LDA+SOC gives NaNbS2 [P-6m2] (-3% biaxial strain in the (0001) plane) a CBM effective mass of 0.45 m0. LDA predicts that Hg3SbI3 [Pm] (remark: doubtful: the gap is so narrow that the bands may be inverted) has a CBM effective mass of 0.04 m0. r2SCAN gives K2PdTe2 [Cmc21] a CBM effective mass of 0.52 m0. TM gives ScSiO [R-3m] (remark: doubtful: the gap is so narrow that the bands may be inverted) a CBM effective mass of 0.81 m0. rVV10 gives C14H24Sn2 [C2/m] (cell parameters taken from C14H24Ge2) (remark: doubtful) a CBM effective mass of 1.92 m0. r2SCAN predicts that LuBiC3N6 [R3] (+2% biaxial strain in the (0001) plane, other dimensions held) has a CBM effective mass of 1.30 m0. HSE06 gives LiO [Cmce] a CBM effective mass of 1.00 m0. HSE06 gives Cd4GeSiO8 [P2/m] (+0.8% (010) biaxial strain) a CBM effective mass of 0.22 m0. r2SCAN predicts that YAl2CNO [R-3m] has a CBM effective mass of 0.38 m0. r²SCAN+D3(BJ) predicts that C8H4As2 [P21/c] has a CBM effective mass of 1.34 m0. r²SCAN+D3(BJ)-ATM gives C7H3ClN2O2 [P-1] (at 6 GPa) a CBM effective mass of 3.44 m0. LDA gives InGaCdO4 [R3m] a CBM effective mass of 0.15 m0. PBEsol gives Pb2MgZnS4 [Pmm2] a CBM effective mass of 0.30 m0. LDA gives CaZnSSe [R3m] a CBM effective mass of 0.14 m0. HSE06 gives CdHg5S5Se [P3m1] a CBM effective mass of 0.05 m0. PBEsol+D3(BJ) predicts that C6HCl2N3O6 [C2] (at p = 1.5 GPa) (remark: doubtful) has a CBM effective mass of 7.09 m0. PBEsol gives Cd5PbS3Se3 [P3m1] (cell parameters taken from Cd5HgS3Se3) a CBM effective mass of 0.20 m0. r²SCAN+D3(BJ) predicts that SO3 [P-421c] (at p = 1 GPa) has a CBM effective mass of 0.76 m0. PBEsol predicts that GaAl3BP5 [R3m] (ε_biax = +1% in the (10-10) plane, all other strains zero) has a CBM effective mass of 0.21 m0. AM05 predicts that MgZn5S6 [C222] (under uniaxial strain of -3% in the [001] direction, other dimensions fixed) has a CBM effective mass of 0.18 m0. r2SCAN gives Sr2TeSeV4O16 [C2/m] (at 6 GPa) a CBM effective mass of 1.23 m0. HLE16 gives KNa2P [R3m] a CBM effective mass of 0.28 m0. r2SCAN gives BaAl2ZrO6 [P21/c] (at 5 GPa) a CBM effective mass of 0.91 m0. vdW-DF3-opt1 gives C4Cl6 [C2/m] a CBM effective mass of 1.46 m0. rev-vdW-DF2 gives Sn3Br4I2 [P-3m1] (-1% (0001) biaxial strain) a CBM effective mass of 0.47 m0. HSE06 predicts that CuCd2GaS4 [I-42m] (uniaxial strain ε = -1.5% along [001]) has a CBM effective mass of 0.18 m0. r2SCAN gives chalcopyrite-type ZnSiP2 (-2.4% (110) biaxial strain) a CBM effective mass of 0.34 m0. Measurements on unstrained ZnSiP2 (I-42d) find an electron mass of 0.11 m_e (300 K, Hall effect). r²SCAN+D3(BJ) gives C5H3I2N [Fmm2] (under uniaxial strain of +1.5% in the [100] direction, other dimensions fixed) a CBM effective mass of 0.88 m0. optB88-vdW predicts that CaZrTi2O7 [C2] has a CBM effective mass of 2.44 m0. BEEF-vdW predicts that Cs3Rb2CuBiSb [R3m] has a CBM effective mass of 0.16 m0. PBEsol+D3(BJ) gives HBr phase III a CBM effective mass of 0.36 m0. LAK predicts that Ga2SeSTe [Cc] (+4.5% shear, axes [010] and [001]) (remark: doubtful) has a CBM effective mass of 0.45 m0.